Computed values

Formula & Symmetry & Case & Theory & Remark & Result \\
\hline
BaP$_3$ & C2/m & Se substitutional on P, 8j site at (0.08, 0.27, 0.71) & r2SCAN+rVV10 with HSE06 band edges & - & emission FWHM at 300 K for hole capture in charge state 0 0.37 eV \\
Mg$_6$SnO$_8$ & Fm$\bar{3}$m & Mg-on-Sn antisite & r2SCAN with HSE06 band edges & further charges may be stable; The perfect crystal gains by a distortion that a defect or a carrier set off in another calculation, so it is probably unstable at 0 K, and these numbers are for the undistorted form & 300 K emission peak width (FWHM) for capture of a CBM electron by the -1 charge state 0.72 eV \\
MgGe$_2$O$_5$ & P$\bar{1}$ & Mg-on-Ge antisite, Wyckoff site 1b, x = 0, y = 0, z = 0.5 & r2SCAN with HSE06 band edges & - & 300 K emission peak width (FWHM) for capture of a CBM electron by the -1 charge state 0.73 eV \\
diopside (CaMgSi$_2$O$_6$) & - & N substitutional on O, frac. coords [0.15, 0.02, 0.0], Wyckoff symbol 8f & r2SCAN with HSE06 band edges & - & 300 K emission peak width (FWHM) for capture of a CBM electron by the 0 charge state 0.84 eV \\
AlAsO4 & P3121 & N on O's site, site 6c at 0.12 0.71 0.79 & r2SCAN with HSE06 band edges & - & emission FWHM at 300 K for hole capture in charge state -1 0.76 eV \\
Bi$_2$O$_2$(SO$_4$) & C2/c & Cl substitutional on O, frac. coords [0.25, 0.47, 0.62], Wyckoff symbol 8f & r2SCAN with HSE06 band edges & - & emission FWHM at 300 K for hole capture in charge state 0 0.63 eV \\
alpha-quartz-type BAsO$_4$ & - & Si substitutional on As & r2SCAN with HSE06 band edges & further charges may be stable & 300 K emission peak width (FWHM) for capture of a CBM electron by the 0 charge state 0.90 eV \\
AgMg$_2$InTe$_4$ & I$\bar{4}$2m & Ag vacancy & r2SCAN+rVV10 with HSE06 band edges & further charges may be stable & 300 K emission peak width (FWHM) for capture of a CBM electron by the 0 charge state 0.30 eV \\
Mg$_2$InSbN$_4$ & Pmn2$_1$ & C substitutional on N, Wyckoff position 2a (0, 0.35, 0.1) & r2SCAN with HSE06 band edges & - & emission FWHM at 300 K for hole capture in charge state -1 0.42 eV \\
Ba$_3$HfF$_{10}$ & Cmcm & interstitial F & r2SCAN with HSE06 band edges & - & 300 K emission peak width (FWHM) for capture of a CBM electron by the 0 charge state 0.67 eV \\
BaZn(BO3)F & P-6 & N on O's site & r2SCAN with HSE06 band edges & - & emission FWHM at 300 K for hole capture in charge state -1 0.71 eV \\
CuZn$_3$InS$_5$ & P1 & Cu-on-Zn antisite, Wyckoff position 1a (0.99, 0.4, 0.79) & r2SCAN with HSE06 band edges & further charges may be stable & 300 K emission peak width (FWHM) for capture of a CBM electron by the 0 charge state 0.23 eV \\